formula, system, theory, remark, result
α-cristobalite SiO₂(101) surface with 4.9 single silanol groups per nm², "band of the C-C stretch of CH bonded to two C and Ru (the lower in wavenumber of 2 such; one mode per cell) at the reacting site before the step O-Ru(C5H5)* + H2O + H2O → O-Ru(OH)* + CpH + H2O (earlier: RuCp2 binds at O-H and loses Cp as CpH), 1.6 nm² cell", PBEsol, not checked against measurements, "infrared intensity (per cell, field normal to the surface) 6.7 km/mol"
"hydroxylated rutile SnO₂(110), 4.7 OH_t and 4.7 OH_b per nm²", "O atom (in HOZn; bonded to H and Zn; accepting an H bond from O) of the adsorbed product of the step O-ZnEt* + H2O → O-Zn(OH)* + C2H6 (earlier: ZnEt2 binds at O-H and loses Et as C2H6), coverage 0.78 per nm²", r²SCAN on r²SCAN+rVV10 geometries, the product may have lower forms, "Bader charge of O (ground state) -1.23 e; Bader charge of O (with the core hole, counting its charge) -0.76 e; adsorbate's gain of Bader electrons with the core hole (which overstates the charge transfer) 0.21"
clean Ru(0001) surface, "band of the bend of CH bonded to two C and Ru (mixed with the C-C stretch of CH bonded to two C and Ru; the highest in wavenumber of 6 such; 2 modes per cell) at the reacting site before the step C5H5* → C5H4* + H* (earlier: Cp is adsorbed alone), 1.0 nm² cell", rev-vdW-DF2, such values missed their lab check in r2SCAN+rVV10, harmonic wavenumber (intensity-weighted mean) 1333 cm-1
"interstitial hydrogen near the SiO₂-on-Si₀.₇₅Ge₀.₂₅(110) interface, Si₀.₇₅Ge₀.₂₅ strained to Si", "9.5 Å into the Si0.75Ge0.25 from interface 2, bonded to 2 Si at charge +1, bonded to 1 Si at charge -1", HISS, one site in one model; the same calculation in HSE06 missed its lab check, transition level above valence band of Si0.75Ge0.25 (+1/-1) 0.74 eV
Sn(NMe2)4 adsorbed on bare Cu2O(111), "coverage 0.81 per nm², intact", HSE06-D3//r²SCAN+rVV10, not checked against measurements, adsorption energy (negative if bound) -3.86 eV
a-InGaO (In:Ga = 1:5), "O atom (bonded to 1 In and 2 Ga; to 2 Ga without the defect; 3.34 Å from the defect) at interstitial H (charge -1; as a hydroxyl; nearest metals Ga at 2.4 Å, In at 2.6 Å, Ga at 2.6 Å, Ga at 2.9 Å and In at 3.2 Å)", r²SCAN, "such values missed their lab check; a learned potential made the glass; metals trap two of the electrons, and in HSE06 such forms are almost never as stable as charge +1; includes a lasting rearrangement of the glass; the sign means little, as η is near 1", quadrupole coupling C_Q of ¹⁷O 3.64 MHz; field-gradient asymmetry η 0.98
8-formula-unit perovskite SrZrO₃ cell containing 2 La in place of Sr and 1 vacant Sr site, "lowest arrangement found, stress-free, space group Pm, pseudocubic axes a ≤ b ≤ c", PBEsol, not checked against measurements, lattice constant a 4.070 Å; lattice constant b 4.070 Å; lattice constant c 4.098 Å; volume per formula unit 67.89 Å³; mean bond angle at the anions that join octahedra 154.6 degrees; largest deviation of a cell angle from 90° 0.5 degrees
reaction Ni(iPr-dad)2* → Ni(iPr-dad)* + iPr-dad* on Al-terminated NiAl(100), "iPr-dad: 1,4-diisopropyl-1,4-diazabutadiene", rev-vdW-DF2, this method puts whole depositions too far uphill, reaction energy (each species adsorbed separately) -4.69 eV